Simulation summary

Calculations on the (1 1 0) facet of tetragonal FeHfScMg (space group P4mm, no. 99) (8.6 Å film) with WC (remark: doubtful: it includes the strain energy of another functional's geometry) yield a surface energy of 1.54 J/m². With GGA-PBEsol, we obtain for the (0 1 0) facet of orthorhombic PtEr (space group Pnma, no. 62) (4.4 Å film) a vacuum work function of 3.42 eV. Calculations on an In$_{\mathrm{Pb}}$ center in hexagonal Pb$_{3}$Ca$_{5}$ (space group P6$_{3}$/mcm, no. 193) (1 in 12) with PET-OMat-S (machine-learned potential) yield a ΔE$_{sub}$ of 0.40 eV. With r2SCAN+SOC, we obtain for the (100) surface of Hf2IrSi2 (space group Immm) (3.8 Å film) (remark: doubtful: it includes the strain energy of another functional's geometry) a surface energy of 2.58 J/m². With DFT-LDA, we obtain for a sheet of PbMn2Br6 (space group C2/m) (1 layer) an electron affinity χ of 4.50 eV. Calculations on Ti substituting for Cu in MgCu2SiS4 (space group Pmn21) (1 in 8) with GGA-PBEsol yield a ΔE$_{sub}$ of 1.09 eV. With r2SCAN+SOC, we obtain for the (110) surface of VRh3Ga2 (space group P4/mmm) (8.0 Å film) a DOS near E$_{F}$ (about ±0.2 eV) of 0.615 states/eV per atom. With r²SCAN, we obtain for Si substituting for C (site 2 of 3) in HfTi3Mo4C8 (space group P-1) (1 in 24) a DOS near E$_{F}$ (about ±0.4 eV) of 0.299 states/eV per atom. Calculations on a Ga$_{\mathrm{Sn}}$ center (site 1 of 2) in monoclinic Sn$_{2}$GeSi$_{11}$ (space group Cm, no. 8) (1 in 6) with r2SCAN+rVV10 (remark: doubtful) yield a ΔE$_{sub}$ of -0.41 eV. With optPBE-vdW, we obtain for a neutral V$_{\mathrm{Cs}}$ center (11-fold site) in tetragonal MnCs$_{3}$I$_{5}$ (space group I4/mcm, no. 140) (36-atom cell, from the pure elements) (remark: doubtful: it includes the strain energy of another functional's geometry) a formation enthalpy of 4.06 eV. Calculations on orthorhombic Ni$_{16}$Fe$_{6}$CoMn (space group Cmmm, no. 65) with MEAM (force field) yield a shear sound speed (polycrystalline) of 3.075 km s⁻¹ and a Θ$_{D}$ (elastic) of 456.2 K. Calculations on the (0 0 1) facet of orthorhombic Al$_{2}$GaPAs$_{2}$ (space group Immm, no. 71) (22.7 Å film) with optB88-vdW yield a vacuum work function of 4.73 eV. With r²SCAN, we obtain for the (110) surface of Ba3LaAg4 (space group P4/mmm) (11.1 Å film) a vacuum work function of 2.37 eV. Calculations on a Mn$_{\mathrm{Mg}}$ center in hexagonal Cu$_{2}$Mg (space group P6$_{3}$/mmc, no. 194) (1 in 12) with r²SCAN yield a ΔE$_{sub}$ of 0.38 eV. Calculations on a (0001)-oriented film of PdRh (about 9 Å thick ({0001} on the underlying hexagonal axes), with Au for the outermost Pd) with r²SCAN yield a DOS near E$_{F}$ (about ±0.2 eV) of 1.141 states/eV per atom. Calculations on a Zr$_{\mathrm{Hf}}$ center in hexagonal SnCuHf (space group P6$_{3}$mc, no. 186) (1 in 12) with r²SCAN yield a DOS near E$_{F}$ (about ±0.4 eV) of 0.343 states/eV per atom.